Simulation summary

Task: estimate the r2SCAN+rVV10 result for the reaction Ru(dmpd)* + H2 → RuH* + Hdmpd on hydroxylated monoclinic ZrO2(-111), with 4.5 bridging OH per nm², carrying the product of O-H* + Ru(dmpd)2 → O-Ru(dmpd)* + Hdmpd (cell footprint 1.33 nm²) (remark: a structure isn't fully relaxed; the precursor's own reaction is doubtful).
Answer: r(Ru–H) for the bond formed, product structure 1.56 angstrom

Q: What does r2SCAN+rVV10 give for the reaction Ru(dmpd)* + H2 → RuH* + Hdmpd on AlN(0001), with NH2 on three in four of the top Al atoms and NH3 on the rest, carrying the product of N-H* + Ru(dmpd)2 → N-Ru(dmpd)* + Hdmpd (cell footprint 1.00 nm²) (remark: a structure isn't fully relaxed; the polar slab has an unscreened field; the precursor's own reaction is doubtful; the reference surface relaxed to a lower form)?
A: The r(Ru–H) for the bond formed, product structure is 1.63 angstrom.